Calculated properties

DFT-PBEsol predicts that Cs<sub>2</sub>LiAgTiTe<sub>4</sub> in P2 has a mean distance from Ag to its 4 nearest neighbours of 2.773 Å.
DFT-r2SCAN gives CuAgAl<sub>2</sub>S<sub>3</sub>Te in P1 a mean distance from Ag to its 4 nearest neighbours of 2.599 Å.
DFT-r2SCAN predicts that Cu<sub>3</sub>AgSi<sub>2</sub>Se<sub>6</sub> in P1 has a mean distance from Ag to its 4 nearest neighbours of 2.605 Å.
DFT-HSE06 predicts that CuAg<sub>3</sub>Cd<sub>2</sub>Ge<sub>2</sub>S<sub>2</sub>Te<sub>6</sub> in P1 has a mean distance from Ag to its 4 nearest neighbours of 2.719 Å.
DFT-r2SCAN gives CuAgHgSnS2Se2 in P1 a mean distance from Ag to its 4 nearest neighbours of 2.595 Å.
DFT-r2SCAN predicts that CuAg<sub>3</sub>Hg<sub>2</sub>Sn<sub>2</sub>S<sub>4</sub>Se<sub>4</sub> in P1 has a mean distance from Ag to its 4 nearest neighbours of 2.592 Å.
DFT-r2SCAN predicts that CuAgGa<sub>4</sub>As<sub>2</sub>Te<sub>4</sub> in C222 has a mean distance from Ag to its 4 nearest neighbours of 2.717 Å.
DFT-r2SCAN gives CuAgIn<sub>4</sub>As<sub>2</sub>Te<sub>4</sub> in C222 a mean distance from Ag to its 4 nearest neighbours of 2.760 Å.
DFT-r2SCAN predicts that CuAgCr<sub>2</sub>Sn<sub>2</sub>Se<sub>8</sub> in Imm2 has a mean distance from Ag to its 4 nearest neighbours of 2.564 Å.